DFT results

amorphous gallium zinc oxide with an atomic Ga:Zn ratio of 1:2, Zn atom (neighbours O at 1.88, 1.92, 1.99 and 2.04 Å; nearest metal Zn at 2.94 Å; 2.89 Å from the defect) at an O vacancy (charge +2; the missing O was bonded to 1 Ga and 3 Zn; nearest metals Zn at 2.5 Å, Zn at 2.7 Å, Zn at 2.8 Å, Zn at 2.9 Å and Ga at 3.0 Å) by HSE06 on r2SCAN geometries (remark: such values missed their lab check; a learned potential made the glass; includes a lasting rearrangement of the glass) -> quadrupole coupling C_Q of ⁶⁷Zn -22.4 MHz, field-gradient asymmetry η 0.52
amorphous phase of In-Ga-Zn-O with 1:3:6 cation stoichiometry, Zn atom (bonded to 4 O; 2.34 Å from the defect) at interstitial H (charge +1; as a hydroxyl; nearest metals Ga at 2.2 Å, Zn at 2.3 Å, Zn at 2.3 Å, Zn at 2.7 Å and Zn at 2.8 Å) by r²SCAN (remark: such values missed their lab check; a learned potential made the glass; includes a lasting rearrangement of the glass) -> quadrupole coupling C_Q of ⁶⁷Zn -15.5 MHz, field-gradient asymmetry η 0.53
amorphous phase of In-Ga-Zn-O with 2:1:3 cation stoichiometry, Zn atom (bonded to 4 O; 2.77 Å from the defect) at an O vacancy holding one H (charge +1; as H on metal; the missing O was bonded to 3 In and 1 Zn; nearest metals In at 2.0 Å, In at 2.1 Å, Zn at 2.5 Å, In at 2.6 Å and Zn at 3.2 Å) by LAK on r2SCAN geometries (remark: such values missed their lab check; a learned potential made the glass; the sign means little, as η is near 1) -> quadrupole coupling C_Q of ⁶⁷Zn 20.8 MHz
amorphous In-Ga-Zn oxide (In:Ga:Zn = 1:3:2), Zn atom (bonded to 4 O; 3.91 Å from the defect) at interstitial H (charge -1; as H on metal; nearest metals In at 1.8 Å, In at 2.3 Å, Ga at 2.4 Å, Ga at 2.7 Å and Ga at 3.1 Å) by r²SCAN (remark: such values missed their lab check; a learned potential made the glass; usually not the lowest form at this charge; includes a lasting rearrangement of the glass; the sign means little, as η is near 1) -> quadrupole coupling C_Q of ⁶⁷Zn -23.8 MHz, field-gradient asymmetry η 0.93
InGaZnO₄ (amorphous), Zn atom (with a share of the trapped electrons; neighbours O at 1.95 and 1.97 Å; H at 1.61 Å; nearest metal In at 2.63 Å; 1.61 Å from the defect) at an O vacancy holding one H (charge -1; as H on metal; the missing O was bonded to 2 In and 2 Zn; nearest metals Zn at 1.8 Å, Zn at 2.0 Å, In at 2.1 Å, In at 2.6 Å and Zn at 3.8 Å) by r²SCAN (remark: such values missed their lab check; a learned potential made the glass; it may ionize in a larger cell; metals trap two of the electrons, and in HSE06 such forms are almost never as stable as charge +1) -> quadrupole coupling C_Q of ⁶⁷Zn 29.2 MHz, field-gradient asymmetry η 0.34
amorphous In-Zn oxide (In:Zn = 1:5), Zn atom (bonded to 4 O; 3.21 Å from the defect) at an O vacancy (charge 0; the missing O was bonded to 2 In and 2 Zn; nearest metals In at 1.7 Å, Zn at 1.9 Å, Zn at 2.1 Å, In at 2.9 Å and Zn at 3.2 Å) by HSE06 on r2SCAN geometries (remark: such values missed their lab check; a learned potential made the glass; it may ionize in a larger cell) -> quadrupole coupling C_Q of ⁶⁷Zn 16.6 MHz
amorphous gallium zinc oxide with an atomic Ga:Zn ratio of 2:1, Zn atom (bonded to 4 O at 1.90 to 2.06 Å), defect-free, melt-quenched sample 8 by r2SCAN with semicore states (remark: such values missed their lab check; a learned potential made the glass; the sign means little, as η is near 1) -> quadrupole coupling C_Q of ⁶⁷Zn -14.4 MHz
amorphous In-Zn oxide (In:Zn = 1:3), Zn atom (bonded to 4 O; 2.75 Å from the defect) (the lower in coupling of 2 such) at interstitial H (charge -1; as a hydroxyl; nearest metals Zn at 2.4 Å, Zn at 2.4 Å, Zn at 2.7 Å, Zn at 2.8 Å and Zn at 2.9 Å) by r²SCAN (remark: such values missed their lab check; a learned potential made the glass; it may ionize in a larger cell; metals trap two of the electrons, and in HSE06 such forms are almost never as stable as charge +1; includes a lasting rearrangement of the glass) -> quadrupole coupling C_Q of ⁶⁷Zn 15.6 MHz, field-gradient asymmetry η 0.43
amorphous indium zinc oxide with an atomic In:Zn ratio of 1:1, Zn atom (bonded to 4 O at 2.00 to 2.08 Å), defect-free, melt-quenched sample 6 by LAK on r2SCAN geometries (remark: such values missed their lab check; a learned potential made the glass) -> quadrupole coupling C_Q of ⁶⁷Zn 25.6 MHz
amorphous indium zinc oxide with an atomic In:Zn ratio of 5:1, Zn atom (bonded to 4 O; 3.61 Å from the defect) at interstitial H (charge -1; as H on metal; nearest metals In at 1.7 Å, In at 1.8 Å, In at 2.7 Å, Zn at 3.4 Å and Zn at 3.6 Å) by LAK on r2SCAN geometries (remark: such values missed their lab check; a learned potential made the glass; usually not the lowest form at this charge) -> quadrupole coupling C_Q of ⁶⁷Zn 30.7 MHz
amorphous gallium zinc oxide with an atomic Ga:Zn ratio of 1:5, Zn atom (bonded to 4 O; to 5 O without the defect; 2.40 Å from the defect) at an O vacancy (charge 0; the missing O was bonded to 5 Zn; nearest metals Zn at 1.9 Å, Zn at 2.0 Å, Zn at 2.1 Å, Zn at 2.4 Å and Zn at 2.6 Å) by r²SCAN (remark: such values missed their lab check; a learned potential made the glass) -> quadrupole coupling C_Q of ⁶⁷Zn -16.9 MHz, field-gradient asymmetry η 0.63
amorphous indium zinc oxide with an atomic In:Zn ratio of 1:2, Zn atom (bonded to 4 O at 1.91 to 2.03 Å), defect-free, melt-quenched sample 5 by r2SCAN with semicore states (remark: such values missed their lab check; a learned potential made the glass) -> quadrupole coupling C_Q of ⁶⁷Zn -18.6 MHz